{"compound": "InMn2Pt9", "space_group": "P4/mmm, No. 123", "method": "r2SCAN", "EFG tensor eigenvalue Vzz for Mn [×10²¹ V/m²]": -0.30, "η of the EFG at Mn": 0.00, "modulus of the manganese nuclear quadrupole coupling e²Qq/h [MHz]": 2.41, "highest Mn NQR frequency [MHz]": 0.722, "EFG tensor eigenvalue Vzz for In [×10²¹ V/m²]": 1.43, "η of the EFG at In": 0.00}
{"compound": "Ag2GeK2S4", "space_group": "Fddd, No. 70", "method": "r2SCAN", "EFG tensor eigenvalue Vzz for Ge [×10²¹ V/m²]": -0.97, "η of the EFG at Ge": 0.48, "modulus of the germanium nuclear quadrupole coupling e²Qq/h [MHz]": 4.61, "highest Ge NQR frequency [MHz]": 0.754, "EFG tensor eigenvalue Vzz for S [×10²¹ V/m²]": 12.9, "η of the EFG at S": 0.78}
{"compound": "BiCl6NiRb", "space_group": "P312, No. 149", "method": "r2SCAN+U+rVV10", "EFG tensor eigenvalue Vzz for Cl [×10²¹ V/m²]": -9.17, "η of the EFG at Cl": 0.52, "modulus of the chlorine nuclear quadrupole coupling e²Qq/h [MHz]": 18.1, "highest Cl NQR frequency [MHz]": 9.45}
{"compound": "CoTa2Se5", "space_group": "Cmcm", "method": "r2SCAN+rVV10", "EFG tensor eigenvalue Vzz for Co [×10²¹ V/m²]": -5.48, "η of the EFG at Co": 0.52, "modulus of the cobalt nuclear quadrupole coupling e²Qq/h [MHz]": 55.6, "highest Co NQR frequency [MHz]": 11.6, "EFG tensor eigenvalue Vzz for Ta [×10²¹ V/m²]": -7.75, "η of the EFG at Ta": 0.58}
{"compound": "Ac2MgO6Zr", "space_group": "P2_1/c, No. 14", "method": "r2SCAN", "EFG tensor eigenvalue Vzz for Mg [×10²¹ V/m²]": -0.102, "η of the EFG at Mg": 0.90, "modulus of the magnesium nuclear quadrupole coupling e²Qq/h [MHz]": 0.489, "highest Mg NQR frequency [MHz]": 0.131, "EFG tensor eigenvalue Vzz for Ac [×10²¹ V/m²]": -24.2, "η of the EFG at Ac": 0.28}
{"compound": "AlCuGaHf", "space_group": "Pmmm, No. 47", "method": "r2SCAN", "EFG tensor eigenvalue Vzz for Al [×10²¹ V/m²]": 2.84, "η of the EFG at Al": 0.39, "modulus of the aluminum nuclear quadrupole coupling e²Qq/h [MHz]": 10.1, "highest Al NQR frequency [MHz]": 2.94}
{"compound": "AgBaTe3Y", "space_group": "Cmcm, No. 63", "method": "r2SCAN+rVV10", "EFG tensor eigenvalue Vzz for Ag [×10²¹ V/m²]": 1.46, "η of the EFG at Ag": 0.78, "EFG tensor eigenvalue Vzz for Ba [×10²¹ V/m²]": -2.23, "η of the EFG at Ba": 0.02, "modulus of the barium nuclear quadrupole coupling e²Qq/h [MHz]": 12.7, "highest Ba NQR frequency [MHz]": 6.35}
{"compound": "Br8Ga2Pb", "space_group": "C2/m, No. 12", "method": "r2SCAN+rVV10", "EFG tensor eigenvalue Vzz for Pb [×10²¹ V/m²]": -8.09, "η of the EFG at Pb": 0.79, "EFG tensor eigenvalue Vzz for Ga [×10²¹ V/m²]": -3.67, "η of the EFG at Ga": 0.25, "modulus of the gallium nuclear quadrupole coupling e²Qq/h [MHz]": 15.2, "highest Ga NQR frequency [MHz]": 7.67}